DFT results

B2 CoAl in #221 | r2SCAN | N(E$_F$) 0.18 per eV per atom
CrZr$_6$I$_{12}$ in #148 | r²SCAN+rVV10 | effective mass of electrons in the (001) plane 6.9 mₑ | electron mass parallel to the c-axis 0.91 mₑ
SrWON$_2$ in #26 | r2SCAN | principal EFG component V$_{zz}$ at the Sr site -2.28 ×10²¹ V/m² | η of the EFG at Sr 0.04 | magnitude of e²qQ/h at the Sr site 16.8 MHz | Sr NQR frequency ν$_{NQR}$ (highest line) 2.80 MHz | principal EFG component V$_{zz}$ at the W site -33.3 ×10²¹ V/m² | η of the EFG at W 0.76
BaPd$_2$Ga$_2$Al in #63 | r2SCAN | magnitude of e²qQ/h at the Pd site 80.3 MHz | Pd NQR frequency ν$_{NQR}$ (highest line) 24.0 MHz | principal EFG component V$_{zz}$ at the Ga site -8.03 ×10²¹ V/m² | η of the EFG at Ga 0.22 | magnitude of e²qQ/h at the Ga site 33.2 MHz | Ga NQR frequency ν$_{NQR}$ (highest line) 16.7 MHz